Simulation summary

[r2SCAN meta-GGA] IrNbSi (Pnma, #62), r2SCAN-relaxed structure, b < a < c: ρ₀λ product along a (constant mean free path approximation) = 50.1 ×10⁻¹⁶ Ω m², resistivity–mean free path product for transport along b, constant-λ approximation = 37.3 ×10⁻¹⁶ Ω m², c-axis ρ₀λ figure of merit in the constant-mean-free-path approximation = 57.9 ×10⁻¹⁶ Ω m², product of bulk resistivity and electron mean free path ρ0λ (constant λ, conductivity averaged over directions) = 46.8 ×10⁻¹⁶ Ω m²
[GGA-PBEsol] filled Re3B-type V3PN (remark: not checked against measurements): ρ₀λ product along a (constant mean free path approximation) = 8.98 ×10⁻¹⁶ Ω m², resistivity–mean free path product for transport along b, constant-λ approximation = 16.3 ×10⁻¹⁶ Ω m², c-axis ρ₀λ figure of merit in the constant-mean-free-path approximation = 8.48 ×10⁻¹⁶ Ω m², direction-averaged ρ₀λ product (constant mean free path approximation) = 10.3 ×10⁻¹⁶ Ω m²
[TASK] LuRu3B2 (P6/mmm) (remark: not checked against measurements; the lattice has imaginary phonons at 295 K in one or more functionals): ρ₀λ product along a (constant mean free path approximation) = 13.3 ×10⁻¹⁶ Ω m², c-axis ρ₀λ figure of merit in the constant-mean-free-path approximation = 8.18 ×10⁻¹⁶ Ω m², direction-averaged ρ₀λ product (constant mean free path approximation) = 11.0 ×10⁻¹⁶ Ω m²
[r2SCAN meta-GGA] Ni4LaB (P6/mmm, #191), r2SCAN-relaxed structure: ρ₀λ product along a (constant mean free path approximation) = 30.5 ×10⁻¹⁶ Ω m², c-axis ρ₀λ figure of merit in the constant-mean-free-path approximation = 8.83 ×10⁻¹⁶ Ω m², product of bulk resistivity and electron mean free path ρ0λ (constant λ, conductivity averaged over directions) = 16.8 ×10⁻¹⁶ Ω m²
[LAK] LuPd3 (Pm-3m), r2SCAN structure: ρ₀λ figure of merit in the constant-mean-free-path approximation = 15.6 ×10⁻¹⁶ Ω m²
[GGA-PBEsol] monoclinic NbTe2 (C2/m), r2SCAN structure, axes b < c < a (remark: without dispersion, so weakly bound layers or chains may lie too far apart): product of bulk resistivity and electron mean free path ρ0λ (constant λ, conductivity averaged over directions) = 41.9 ×10⁻¹⁶ Ω m²
[HSE06 hybrid DFT] SnAgLi2 (Fm-3m, #225), r2SCAN-relaxed structure (remark: the lattice has imaginary phonons at 295 K in one or more functionals): ρ₀λ figure of merit in the constant-mean-free-path approximation = 10.8 ×10⁻¹⁶ Ω m²
[r²SCAN + spin-orbit coupling] Pd3SrO4 (Pm-3n, #223), r2SCAN-relaxed structure (remark: it has a gap, or nearly one, in some functional, so may be no metal): ρ₀λ figure of merit in the constant-mean-free-path approximation = 138 ×10⁻¹⁶ Ω m²